DFT results

## amorphous In-Ga-Zn oxide (In:Ga:Zn = 3:1:1), In atom (bonded to 5 O; to 6 O without the defect; 2.58 Å from the defect) at an O vacancy holding one H (charge -1; as H on metal; the missing O was bonded to 4 In; nearest metals In at 2.2 Å, In at 2.3 Å, In at 2.5 Å, In at 2.6 Å and Ga at 3.5 Å)
r2SCAN results
remark: such values missed their lab check, which had only other elements; a learned potential made the glass; it may ionize in a larger cell; metals trap two of the electrons, and in HSE06 such forms are almost never as stable as charge +1
¹¹⁵In quadrupolar coupling constant C_Q: -181 MHz
quadrupolar asymmetry parameter η$_Q$: 0.79

## amorphous In-Zn oxide (In:Zn = 2:1), In atom (bonded to 5 O; 3.33 Å from the defect) at interstitial H (charge -1; as H on metal; nearest metals Zn at 1.7 Å, In at 2.0 Å, Zn at 2.5 Å, In at 3.1 Å and In at 3.3 Å)
r2SCAN results
remark: such values missed their lab check, which had only other elements; a learned potential made the glass; usually not the lowest form at this charge; includes a lasting rearrangement of the glass; the sign means little, as η is near 1
¹¹⁵In quadrupolar coupling constant C_Q: -166 MHz
quadrupolar asymmetry parameter η$_Q$: 0.97

## amorphous In-Ga-Zn oxide (In:Ga:Zn = 3:2:1), In atom (bonded to 6 O at 2.12 to 2.23 Å), defect-free, quenched sample 5
LAK on r2SCAN geometries results
remark: such values missed their lab check, which had only other elements; a learned potential made the glass
¹¹⁵In quadrupolar coupling constant C_Q: 128 MHz

## amorphous indium-gallium oxide (1:1 In:Ga), In atom (bonded to 5 O; to 6 O without the defect; 1.98 Å from the defect) at an O vacancy (charge 0; the missing O was bonded to 3 In and 1 Ga; nearest metals In at 1.7 Å, In at 2.0 Å, In at 2.4 Å, Ga at 2.4 Å and Ga at 3.4 Å)
r2SCAN results
remark: such values missed their lab check, which had only other elements; a learned potential made the glass
¹¹⁵In quadrupolar coupling constant C_Q: -173 MHz
quadrupolar asymmetry parameter η$_Q$: 0.63

## amorphous indium-zinc oxide (1:1 In:Zn), In atom (bonded to 6 O; 3.97 Å from the defect) at interstitial H (charge -1; as H on metal; nearest metals In at 1.8 Å, Zn at 2.6 Å, In at 3.1 Å, Zn at 3.1 Å and Zn at 3.1 Å)
HSE06 on r2SCAN geometries results
remark: such values missed their lab check, which had only other elements; a learned potential made the glass; usually not the lowest form at this charge; the sign means little, as η is near 1
¹¹⁵In quadrupolar coupling constant C_Q: -76 MHz

## amorphous InGaZnO_x (In/Ga/Zn molar ratio 2/3/1), In atom (bonded to 4 O and 1 H; to 4 O without the defect; 1.82 Å from the defect) at an O vacancy holding one H (charge -1; as H on metal; the missing O was bonded to 3 In; nearest metals In at 1.8 Å, In at 2.3 Å, In at 2.5 Å, Zn at 2.9 Å and Ga at 3.0 Å)
HSE06 on r2SCAN geometries results
remark: such values missed their lab check, which had only other elements; a learned potential made the glass; metals trap two of the electrons, and in HSE06 such forms are almost never as stable as charge +1; the sign means little, as η is near 1
¹¹⁵In quadrupolar coupling constant C_Q: 249 MHz

## amorphous indium-zinc oxide (5:1 In:Zn), In atom (bonded to 6 O; 3.07 Å from the defect) at interstitial H (charge +1; as a hydroxyl; nearest metals Zn at 2.5 Å, In at 2.6 Å, In at 2.7 Å, In at 2.9 Å and In at 3.1 Å)
LAK on r2SCAN geometries results
remark: such values missed their lab check, which had only other elements; a learned potential made the glass
¹¹⁵In quadrupolar coupling constant C_Q: 149 MHz

## amorphous InGaZnO_x (In/Ga/Zn molar ratio 3/1/2), In atom (bonded to 6 O; 3.25 Å from the defect) at interstitial H (charge -1; as H on metal; nearest metals Zn at 1.7 Å, In at 1.9 Å, In at 2.2 Å, In at 2.8 Å and In at 3.2 Å)
r2SCAN results
remark: such values missed their lab check, which had only other elements; a learned potential made the glass; usually not the lowest form at this charge
¹¹⁵In quadrupolar coupling constant C_Q: 200 MHz
quadrupolar asymmetry parameter η$_Q$: 0.52

## amorphous InGaZnO4 (cooled at 3 K/ps), In atom (bonded to 6 O; 3.95 Å from the defect) at an O vacancy holding one H (charge -1; as H on metal; the missing O was bonded to 1 In, 1 Ga and 1 Zn; nearest metals Ga at 1.6 Å, In at 1.9 Å, Zn at 1.9 Å, Ga at 3.2 Å and In at 3.5 Å)
r2SCAN results
remark: such values missed their lab check, which had only other elements; a learned potential made the glass; metals trap two of the electrons, and in HSE06 such forms are almost never as stable as charge +1; includes a lasting rearrangement of the glass; the sign means little, as η is near 1
¹¹⁵In quadrupolar coupling constant C_Q: 111 MHz
quadrupolar asymmetry parameter η$_Q$: 0.98

## amorphous indium-gallium oxide (2:1 In:Ga), In atom (bonded to 6 O at 2.06 to 2.64 Å), quenched sample no. 7, free of defects
r2SCAN with semicore states results
remark: such values missed their lab check, which had only other elements; a learned potential made the glass
¹¹⁵In quadrupolar coupling constant C_Q: 257 MHz

## amorphous indium-zinc oxide (1:2 In:Zn), In atom (bonded to 6 O; to 5 O without the defect; 3.86 Å from the defect) at interstitial H (charge -1; as a hydroxyl; nearest metals Zn at 2.5 Å, Zn at 2.5 Å, In at 2.7 Å, In at 2.9 Å and Zn at 3.0 Å)
r2SCAN results
remark: such values missed their lab check, which had only other elements; a learned potential made the glass; it may ionize in a larger cell; metals trap two of the electrons, and in HSE06 such forms are almost never as stable as charge +1; includes a lasting rearrangement of the glass
¹¹⁵In quadrupolar coupling constant C_Q: 92 MHz
quadrupolar asymmetry parameter η$_Q$: 0.60

## amorphous In-Ga oxide (In:Ga = 1:5), In atom (bonded to 6 O; 3.47 Å from the defect) at interstitial H (charge -1; as a hydroxyl; nearest metals Ga at 2.6 Å, Ga at 2.7 Å, Ga at 2.8 Å, Ga at 2.9 Å and Ga at 3.0 Å)
r2SCAN results
remark: such values missed their lab check, which had only other elements; a learned potential made the glass; metals trap two of the electrons, and in HSE06 such forms are almost never as stable as charge +1; includes a lasting rearrangement of the glass
¹¹⁵In quadrupolar coupling constant C_Q: -177 MHz
quadrupolar asymmetry parameter η$_Q$: 0.79

## amorphous indium-gallium oxide (1:2 In:Ga), In atom (neighbours O at 2.06, 2.12, 2.14, 2.21 and 2.29 Å; nearest metal In at 3.12 Å; 2.2 Å from the defect) at an O vacancy (charge +2; the missing O was bonded to 2 In and 1 Ga; nearest metals In at 2.2 Å, In at 2.3 Å, Ga at 2.8 Å, Ga at 3.3 Å and Ga at 3.5 Å)
LAK on r2SCAN geometries results
remark: such values missed their lab check, which had only other elements; a learned potential made the glass; includes a lasting rearrangement of the glass
¹¹⁵In quadrupolar coupling constant C_Q: 158 MHz
quadrupolar asymmetry parameter η$_Q$: 0.39

## amorphous InGaZnO_x (In/Ga/Zn molar ratio 10/1/1), In atom (bonded to 6 O at 2.07 to 2.48 Å) (the lower in coupling of 2 such), quenched sample no. 6, free of defects
r2SCAN with semicore states results
remark: such values missed their lab check, which had only other elements; a learned potential made the glass
¹¹⁵In quadrupolar coupling constant C_Q: 179 MHz

## amorphous InGaZnO_x (In/Ga/Zn molar ratio 5/1/3), In atom (bonded to 5 O at 2.09 to 2.21 Å), quenched sample no. 5, free of defects
LAK on r2SCAN geometries results
remark: such values missed their lab check, which had only other elements; a learned potential made the glass
¹¹⁵In quadrupolar coupling constant C_Q: 229 MHz

## amorphous InGaZnO_x (In/Ga/Zn molar ratio 5/1/6), In atom (bonded to 5 O; 2.83 Å from the defect) at an O vacancy (charge +2; the missing O was bonded to 3 In and 1 Ga; nearest metals In at 2.4 Å, In at 2.5 Å, Ga at 2.6 Å, In at 2.8 Å and Zn at 3.4 Å)
HSE06 on r2SCAN geometries results
remark: such values missed their lab check, which had only other elements; a learned potential made the glass
¹¹⁵In quadrupolar coupling constant C_Q: 270 MHz

## amorphous indium-gallium oxide (3:1 In:Ga), In atom (bonded to 6 O; 3.91 Å from the defect) at an O vacancy holding two H (charge 0; as two H on metals; the missing O was bonded to 3 In and 1 Ga; nearest metals In at 2.1 Å, Ga at 2.2 Å, In at 2.3 Å, In at 2.4 Å and In at 3.3 Å)
LAK on r2SCAN geometries results
remark: such values missed their lab check, which had only other elements; a learned potential made the glass
¹¹⁵In quadrupolar coupling constant C_Q: -161 MHz

## amorphous InGaZnO_x (In/Ga/Zn molar ratio 2/1/2), In atom (bonded to 6 O; to 5 O without the defect; 3.89 Å from the defect) at interstitial H (charge -1; as H on metal; nearest metals Ga at 1.6 Å, Ga at 1.9 Å, Zn at 3.1 Å, In at 3.1 Å and Ga at 3.4 Å)
r2SCAN results
remark: such values missed their lab check, which had only other elements; a learned potential made the glass; usually not the lowest form at this charge; includes a lasting rearrangement of the glass
¹¹⁵In quadrupolar coupling constant C_Q: -144 MHz
quadrupolar asymmetry parameter η$_Q$: 0.64

## amorphous In$_2$O$_3$, In atom (bonded to 5 O at 2.08 to 2.14 Å), quenched sample no. 7, free of defects
LAK on r2SCAN geometries results
remark: such values missed their lab check, which had only other elements; a learned potential made the glass
¹¹⁵In quadrupolar coupling constant C_Q: 215 MHz

## amorphous In-Ga-Zn oxide (In:Ga:Zn = 2:1:3), In atom (bonded to 5 O; to 6 O without the defect; 3.57 Å from the defect) at an O vacancy holding one H (charge -1; as H on metal; the missing O was bonded to 2 In and 1 Ga; nearest metals In at 1.9 Å, Ga at 1.9 Å, In at 2.4 Å, Zn at 2.6 Å and Zn at 3.3 Å)
LAK on r2SCAN geometries results
remark: such values missed their lab check, which had only other elements; a learned potential made the glass; it may ionize in a larger cell; metals trap two of the electrons, and in HSE06 such forms are almost never as stable as charge +1
¹¹⁵In quadrupolar coupling constant C_Q: 163 MHz

## amorphous indium-zinc oxide (1:3 In:Zn), In atom (bonded to 4 O; 3.51 Å from the defect) at two interstitial H from a split H2 (charge 0; as one H on metal and a hydroxyl; the metals nearest to either H are Zn at 1.6 Å, Zn at 2.3 Å, Zn at 2.4 Å, Zn at 2.4 Å and Zn at 2.6 Å)
HSE06 on r2SCAN geometries results
remark: such values missed their lab check, which had only other elements; a learned potential made the glass; the sign means little, as η is near 1
¹¹⁵In quadrupolar coupling constant C_Q: 201 MHz

## amorphous InGaZnO_x (In/Ga/Zn molar ratio 1/4/1), In atom (bonded to 6 O; 2.71 Å from the defect) at interstitial H (charge -1; as a hydroxyl; nearest metals Ga at 2.5 Å, Zn at 2.7 Å, In at 2.7 Å, Ga at 3.0 Å and In at 3.0 Å)
LAK on r2SCAN geometries results
remark: such values missed their lab check, which had only other elements; a learned potential made the glass; it may ionize in a larger cell; metals trap two of the electrons, and in HSE06 such forms are almost never as stable as charge +1; includes a lasting rearrangement of the glass
¹¹⁵In quadrupolar coupling constant C_Q: 130 MHz